We ran transition-state theory on r²SCAN+rVV10 on the reaction [CH3O]* + Ru(PhEt)(Et-chd) → [CH3O]Ru(PhEt)* + Et-chd (Ru(PhEt)(Et-chd) = (1-ethyl-1,4-cyclohexadiene)(ethylbenzene)ruthenium) at a full inhibitor layer of trimethoxy(propyl)silane (bound by Si(nPr)(OMe)3 → SiC5H13O2* + CH3O*; 1.7 per nm²), less one molecule per cell, on clean (100)-oriented TiN surface (lateral cell area 1.78 nm², under 10 Pa of gas) (remark: not checked against measurements; a spectator ligand has slipped on or left its metal; from a constrained structure, not a true saddle; with estimated vibrations) and found that its log10 of the pre-exponential factor for the reaction from the adsorbed state in s⁻¹ at 250 °C is 13.9 and its log10 of the rate constant from the adsorbed state in s⁻¹ at 250 °C is -14.3.
When the reaction Ru(PhEt)(Et-chd·H)* + H2 → Ru(Et-chd·H)(H2)* + PhEt (with further changes of bonds) on β-Si3N4(0001) with 6.0 OH and 6.0 NH per nm², carrying the product of O-H* + Ru(PhEt)(Et-chd) → O-Ru(PhEt)(Et-chd·H)* (1.50 nm² of surface per supercell) is calculated with HSE06-D3(BJ)//r²SCAN+rVV10 (remark: not checked against measurements; other bonds change too; the slab has a lower form), the E(separated products) − E(separated reactants) is -0.25 eV.
When RuO4 adsorbed on aminated (001) surface of monoclinic HfO2 with bridging NH2 and OH densities of 3.8 and 3.8 nm⁻², respectively (lateral cell area 1.06 nm², under 10 Pa of gas) is calculated with transition-state theory on r²SCAN+rVV10 (remark: not checked against measurements; includes a rearrangement of the surface; the slab has a lower form), the log10 θ_mol,eq (fractional, non-reactive) at 250 °C is -4.9.
We ran transition-state theory on r²SCAN+rVV10 on the reaction MoO2Cl2 → MoOCl2* + O* at a full inhibitor layer of pinacolborane (bound by HBpin → BC6H12O2* + ½ H2; 2.6 per nm²) on clean molybdenum (110) surface (lateral cell area 1.54 nm², under 10 Pa of gas) (remark: not checked against measurements; from a constrained structure, not a true saddle; other bonds change too; the adsorbed precursor is ionized, so this holds only at about one per cell; the top may be a constrained point on the way into the layer; with estimated vibrations) and found that its log10 of the site-normalised net rate (s⁻¹) at 250 °C, parallel reactions not considered is -5.6, its log10 of the site-normalised net rate (s⁻¹) at 400 °C, parallel reactions not considered is -4.6 and its log10 of the site-normalised net rate (s⁻¹) at 550 °C, parallel reactions not considered is -3.8.
When tris(methylcyclopentadienyl)yttrium adsorbed on amorphous SiO2 with 4.1 OH/nm² (1.45 nm² of surface per supercell) is calculated with r²SCAN+rVV10 (remark: one patch of a glass that a learned potential made; the slab has a lower form), the Δμz of the cell on adsorption, with z along the outward normal and positive meaning positive end outward is -0.29 e Å, the shift in the adsorption energy due to zero-point vibrations is 0.06 eV and the entropy change upon adsorption within the harmonic approximation, T = 250 °C, p = 1 bar is -222 J/(mol K).
When the reaction [C6H12BO2]* + HfCl4 → Cl* + [C6H12BO2]HfCl3* at a full inhibitor layer of pinacolborane (bound by HBpin → BC6H12O2* + ½ H2; 2.7 per nm²) on clean copper (111) surface (1.48 nm² of surface per supercell) is calculated with rev-vdW-DF2//r²SCAN+rVV10 (remark: not checked against measurements), the reaction energy to the adsorbed products, relative to the separated reactants is 0.65 eV.
When the reaction Si-H* + Ru(dmbd)(CO)3 → Si-Ru(CO)3(dmbd·H)* (Ru(dmbd)(CO)3 = tricarbonyl(2,3-dimethylbutadiene)ruthenium) on NH2- and H-passivated Si(100)-(2×1) with one of each on every dimer and the NH2 groups lined up on a single side of the row (1.18 nm² of surface per supercell) is calculated with r²SCAN+rVV10, the H–C bond length of the newly formed bond in the product is 1.13 Å and the Ru–Si bond length of the newly formed bond in the product is 2.56 Å.
We ran transition-state theory on r²SCAN+rVV10 on the reaction Ru-[C4H10Si]* + HfCl4 → Ru-HfCl3* + [C4H10Si]Cl at a full inhibitor layer of butylsilane (bound by SiH3(nBu) → SiC4H10* + H2; 6.3 per nm²) on clean ruthenium (0001) surface (lateral cell area 1.57 nm², under 10 Pa of gas) (remark: not checked against measurements; from a constrained structure, not a true saddle; the reference layer relaxed to a lower form; with estimated vibrations) and found that its log10 of the pre-exponential factor for the reaction from the adsorbed state in s⁻¹ at 250 °C is 12.0 and its log10 of the rate constant from the adsorbed state in s⁻¹ at 250 °C is -36.6.
When H2 adsorbed on a full inhibitor layer of ethanol (bound by EtOH + OH* → C2H5O* + H2O; 3.4 per nm²) on amorphous WO3 slab with a surface OH density of 4.1 per nm², modeling the native oxide on tungsten (1.46 nm² of surface per supercell) is calculated with transition-state theory on rev-vdW-DF2//r²SCAN+rVV10 (remark: r2SCAN+rVV10 missed its lab check on layers' densities and losses; one patch of a glass that a learned potential made), the Arrhenius activation energy for molecular desorption (250 °C) is 0.01 eV, the log10 of the molecular desorption rate constant in s⁻¹ at 150 °C is 12.6, the log10 of the molecular desorption rate constant in s⁻¹ at 250 °C is 12.6, the log10 of the molecular desorption rate constant in s⁻¹ at 350 °C is 12.6 and the log10 of the molecular desorption rate constant in s⁻¹ at 450 °C is 12.6.
When the reaction Si-H* + RuO4 → Si-(RuO4·H)* on Si0.5Ge0.5(100)(2×1) at 1 ML H coverage (one H on each dimer atom) (lateral cell area 1.22 nm², under 10 Pa of gas) is calculated with transition-state theory on r²SCAN+rVV10 (remark: this method missed its lab check on sticking probabilities; a lower, reacted state exists; one random arrangement of the alloy), the log10 of the site-normalised net rate (s⁻¹) at 150 °C, parallel reactions not considered is 4.1, the log10 of the site-normalised net rate (s⁻¹) at 250 °C, parallel reactions not considered is 3.8, the log10 of the site-normalised net rate (s⁻¹) at 350 °C, parallel reactions not considered is 3.5 and the log10 of the site-normalised net rate (s⁻¹) at 450 °C, parallel reactions not considered is 3.2.
We ran optB88-vdW//r²SCAN+rVV10 on the reaction WF6 → WF5* + F* at a full inhibitor layer of acetylacetone (enol) (bound by Hacac → C5H7O2* + ½ H2; 2.7 per nm²), less one molecule per cell, on bare W(110) (1.48 nm² cell) (remark: not checked against measurements; an unconfirmed saddle) and found that its ETS − E(separated reactants) is -2.18 eV, its activation barrier from the adsorbed state is 0.03 eV and its TS energy on the inhibited surface relative to that on the uninhibited surface, each at its best site is -0.53 eV.
We ran rev-vdW-DF2//r²SCAN+rVV10 on the reaction O-H* + MoCl5 → O-MoCl4* + HCl at a full inhibitor layer of aniline (bound by aniline + OH* → C6H6N* + H2O; 3.3 per nm²) on hydroxylated hexagonal La2O3(0001), with 10.0 OH per nm² (1.20 nm² cell) (remark: not checked against measurements; a surface atom is drawn up, over an unknown barrier; from a constrained structure, not a true saddle; the adsorbed precursor is ionized, so this holds only at about one per cell; the reference layer relaxed to a lower form; the slab has a lower form; the surface has many forms, and lower ones may exist; the true top may be higher) and found that its activation barrier from the adsorbed state is 1.15 eV.
When the reaction Ru(tmm)(CO)3 → C7H5O3Ru* + H* (by C-H scission; Ru(tmm)(CO)3 = tricarbonyl(trimethylenemethane)ruthenium) at a full inhibitor layer of (dimethylamino)trimethylsilane (bound by SiMe3(NMe2) → SiC5H14N* + ½ H2; 2.0 per nm²) on clean rhodium (111) surface (lateral cell area 0.99 nm², under 10 Pa of gas) is calculated with transition-state theory on r²SCAN+rVV10 (remark: not checked against measurements; r2SCAN+rVV10's magnetism here may be an artefact; with estimated vibrations), the Arrhenius Ea of the reaction from the adsorbed state at 250 °C is 0.95 eV, the log10 of the pre-exponential factor for the reaction from the adsorbed state in s⁻¹ at 250 °C is 11.3, the log10 of the rate constant from the adsorbed state in s⁻¹ at 250 °C is 2.2, the log10 kr (reverse reaction, kr in s⁻¹) at 250 °C is 7.8 and the decadic logarithm of the reaction probability per incident molecule at 250 °C is -8.8.
We ran optB88-vdW//r²SCAN+rVV10 on the reaction Ru(tmm)(CO)3 → Ru(tmm)(CO)2* + CO* (with further changes of bonds; Ru(tmm)(CO)3 = tricarbonyl(trimethylenemethane)ruthenium) on pristine Si–Co–Si trilayer-terminated CoSi2(111) (1.10 nm² of surface per supercell) (remark: not checked against measurements; other bonds change too) and found that its reaction energy to the adsorbed products, relative to the separated reactants is -2.37 eV.
When the initial uptake of bis(hexafluoroacetylacetonato)copper with no inhibitor on bare Ru(0001) versus amorphous Si3N4 with 4.3 NH2 and 4.3 NH per nm² (precursor at 10 Pa) is calculated with transition-state theory on r²SCAN+rVV10 (no better than guessing on published processes) (remark: this method missed its lab check on sticking probabilities; first steps on ideal surfaces, not a film's selectivity; one patch of a glass that a learned potential made; the limits are for a further step that takes 1 s or no time; the slab has a lower form; this approach missed its lab check on selectivity; uptake on Ru(0001) may be too high; uptake on Si3N4 may be too low), the lower bound on log10(r_uptake on Ru(0001) / r_uptake on Si3N4) at 250 °C is 0.0 and the upper end of the range of log10(rate on Ru(0001) / rate on Si3N4) for uptake at 250 °C is 4.7.
We ran transition-state theory on HSE06-D3(BJ)//r²SCAN+rVV10 on the reaction Ru(tmm)(CO)3 → C7H5O3Ru* + H* (by C-H scission, and then H2O leaves to the gas; Ru(tmm)(CO)3 = tricarbonyl(trimethylenemethane)ruthenium) at a full inhibitor layer of ethanol (bound by EtOH + OH* → C2H5O* + H2O; 5.7 per nm²), less one molecule per cell, on wurtzite CoO(0001) with 5.7 bridging OH per nm² (a model of cobalt's native oxide) (1.40 nm² cell, gas at 10 Pa) (remark: not checked against measurements; from a constrained structure, not a true saddle; other bonds change too; the inhibitors move aside, over an unknown barrier; with estimated vibrations) and found that its log10 kr (reverse reaction, kr in s⁻¹) at 250 °C is 1.1.
When the reaction WF5* + H2 → WHF4* + HF on Cu2O(100) with 5.6 μ-OH per square nanometre (modelling native copper oxide) carrying the O-WF5* from O-H* + WF6 → O-WF5* + HF (1.43 nm² of surface per supercell) is calculated with r²SCAN+rVV10, the Bader charge of the reacting W atom at the transition state is 3.15 e and the Bader charge of the reacting F atom at the transition state is -0.69 e.
We ran optB88-vdW//r²SCAN+rVV10 on tricarbonyl(trimethylenemethane)ruthenium adsorbed on a full inhibitor layer of butanal (bound by butanal → C4H7O* + ½ H2; 5.4 per nm²), less one molecule per cell, on bare Pt(111) (1.67 nm² cell) (remark: not checked against measurements; the reference layer relaxed to a lower form) and found that its adsorption energy of the intact molecule, negative when bound is -0.65 eV.
When the reaction [C6H6N]* + MoO2Cl2 → Cl* + [C6H6N]MoO2Cl at a full inhibitor layer of aniline (bound by aniline + OH* → C6H6N* + H2O; 4.9 per nm²), less one molecule per cell, on hydroxylated wurtzite ZnO(0001), with 5.6 bridging OH per nm² (1.44 nm² cell, gas at 10 Pa) is calculated with transition-state theory on rev-vdW-DF2//r²SCAN+rVV10 (remark: not checked against measurements; an unconfirmed saddle; the polar slab has an unscreened field; with estimated vibrations), the Arrhenius Ea of the reaction from the adsorbed state at 400 °C is 0.13 eV, the log10 of the rate constant from the adsorbed state in s⁻¹ at 400 °C is 12.2, the log10 kr (reverse reaction, kr in s⁻¹) at 400 °C is 12.4 and the decadic logarithm of the reaction probability per incident molecule at 400 °C is -4.8.
When the reaction Hf(MeCp)2Me(OMe) → Hf(MeCp)2Me* + OMe* (Hf(MeCp)2Me(OMe) = methoxo(methyl)bis(methylcyclopentadienyl)hafnium) on clean (110)-oriented NiAl surface (0.92 nm² of surface per supercell) is calculated with rev-vdW-DF2//r²SCAN+rVV10 (remark: not checked against measurements), the annealed-surface reaction energy, separated reactants to adsorbed products is -0.34 eV.
We ran transition-state theory on rev-vdW-DF2//r²SCAN+rVV10 (no better than guessing on published processes) on the initial uptake of (1-ethyl-1,4-cyclohexadiene)(ethylbenzene)ruthenium with no inhibitor on oxidised Co versus amorphous SiO2 pair: wurtzite CoO(0001) (5.7 bridging OH nm⁻²) against SiO2 with 4.1 OH nm⁻² (P_prec = 10 Pa) (remark: this method missed its lab check on sticking probabilities; first steps on ideal surfaces, not a film's selectivity; one patch of a glass that a learned potential made; the limits are for a further step that takes 1 s or no time; the reference surface relaxed to a lower form; the slab has a lower form; this approach missed its lab check on selectivity; this method nearly closes the oxide's gap; uptake on SiO2 is rough; uptake on oxidised Co may be too low) and found that its log₁₀ of uptake rate on oxidized Co over SiO2 (lower limit, 150 °C) is -9.5, its log₁₀ of uptake rate on oxidized Co over SiO2 (lower limit, 250 °C) is -7.6, its log₁₀ of uptake rate on oxidized Co over SiO2 (lower limit, 350 °C) is -6.2, its upper bound of the log10 uptake-rate ratio of oxidised Co to SiO2 at 150 °C is -3.4, its upper bound of the log10 uptake-rate ratio of oxidised Co to SiO2 at 250 °C is 0.2 and its upper bound of the log10 uptake-rate ratio of oxidised Co to SiO2 at 350 °C is 1.0.
When the reaction O-H* + InMe3 → O-InMe2* + CH4 (InMe3 = trimethylindium) at a full inhibitor layer of (dimethylamino)trimethylsilane (bound by SiMe3(NMe2) + H* → SiC3H9* + C2H7N; 2.7 per nm²), less one molecule per cell, on amorphous Al2O3 with 7.2 OH/nm² (lateral cell area 1.11 nm², under 10 Pa of gas) is calculated with transition-state theory on rev-vdW-DF2//r²SCAN+rVV10 (remark: not checked against measurements; one patch of a glass that a learned potential made; the slab has a lower form; with estimated vibrations), the Arrhenius Ea of the reaction from the adsorbed state at 250 °C is 0.78 eV, the log10 of the rate constant from the adsorbed state in s⁻¹ at 250 °C is 5.6, the log10 kr (reverse reaction, kr in s⁻¹) at 250 °C is -6.5, the EA (Arrhenius) for volatile product desorption at 250 °C is 0.25 eV, the 250 °C desorption rate constant of the gaseous product, as log10(k/s⁻¹) is 12.2 and the decadic logarithm of the reaction probability per incident molecule at 250 °C is -4.2.
We ran transition-state theory on ωB97M-V//r²SCAN+rVV10 on H2 adsorbed on amorphous TiO2 with 4.1 OH per nm², carrying the product of O-H* + Ru(chd)(CO)3 → O-Ru(CO)3(chd·H)* (1.46 nm² cell, gas at 10 Pa) (remark: not checked against measurements; one patch of a glass that a learned potential made) and found that its log10 θ_mol,eq (fractional, non-reactive) at 250 °C is -8.2.
When the reaction Hf(NMe2)4 → C8H23HfN4* + H* (by C-H scission, on the surface's metal atoms; Hf(NMe2)4 = tetrakis(dimethylamido)hafnium) at a full inhibitor layer of bis(dimethylamino)dimethylsilane (bound by SiMe2(NMe2)2 → SiC4H12N* + C2H6N*; 1.3 per nm²), less one molecule per cell, on clean c-TaN(100), distorted (lateral cell area 1.54 nm², under 10 Pa of gas) is calculated with transition-state theory on optB88-vdW//r²SCAN+rVV10 (remark: not checked against measurements; its electronic state is in doubt; the ideal slab's distortion is peculiar to this cell; with estimated vibrations), the log10 of the site-normalised net rate (s⁻¹) at 150 °C, parallel reactions not considered is 4.1, the log10 of the site-normalised net rate (s⁻¹) at 250 °C, parallel reactions not considered is 4.1 and the log10 of the site-normalised net rate (s⁻¹) at 350 °C, parallel reactions not considered is 4.0.